Crystal & Symmetry & Method & Result \\
\hline
orthorhombic Tb$_2$Ti$_3$Ge$_4$ & Pnma, No. 62 & r²SCAN & E$_f$ -0.89 eV atom⁻¹ \\
C13H14BrCuN3O6 & P-1 & r2SCAN+rVV10 & abs(C$_Q$) for Br 555 MHz; highest ν$_{NQR}$(Br) 278 MHz \\